First-principles data

We ran RPBE molecular dynamics on one impact of a neutral 6.8 eV Xe atom on clean Pt(111) surface (45° off-normal incidence, aimed along a line 0.88 Å from one top-layer Pt atom and 1.29 Å from another, substrate temperature 0 K) (remark: not checked against measurements; one trajectory, not a mean) and found that its number of substrate bonds left broken is 0.00. When one impact of a neutral 50 eV Ar atom on bare Si(100), with buckled dimers (p(2×2)) (incident along the normal, on a line that passes 1.79 Å from Si at the top and 0.84 Å from Si 1.4 Å below the top, slab at 0 K) is calculated with r2SCAN molecular dynamics (remark: not checked against measurements; one trajectory, not a mean), the number of the slab's bonds left broken (between the atoms that remain, after relaxing) is 11 and the number of new bonds in the slab (between the atoms that remain, after relaxing) is 22. We ran r2SCAN molecular dynamics on one impact of a neutral 14 eV Ar atom on (0001)-oriented graphite (60° off-normal incidence, aimed along a line 1.79 Å from one top-layer C atom and 1.37 Å from another, substrate temperature 0 K) (remark: not checked against measurements; one trajectory, not a mean) and found that its number of substrate bonds left broken is 0.00. When one impact of a neutral 25 eV H atom on bare monoclinic HfO2(-111) (incident along the normal, aimed at a point 0.1 Å from the highest Hf atom, on a line that passes 1.69 Å from O at the top and 0.10 Å from Hf 0.9 Å below the top, slab at 0 K) is calculated with r2SCAN molecular dynamics (remark: not checked against measurements; one trajectory, not a mean), the number of substrate bonds left broken is 0.00. When one impact of a neutral 25 eV H atom on amorphous SiO2 with 1.4 free OH per nm² (incident along the normal, aimed at a point 0.1 Å from the highest Si atom, on a line that passes 1.28 Å from O at the top and 1.96 Å from H 0.1 Å above the top, slab at 0 K) is calculated with r2SCAN molecular dynamics (remark: not checked against measurements; the pseudopotentials make the closest collision's repulsion too low; one trajectory, not a mean; a learned potential made the glass), the number of substrate bonds left broken is 0.00.